We ran RPBE on F diffusion along the fcc Rh Σ3[1-10](111) STGB (remark: the same calculation in r2SCAN missed its lab check) and found that its segregation energy relative to the most stable site in bulk Rh (negative = favourable) is -0.15 eV.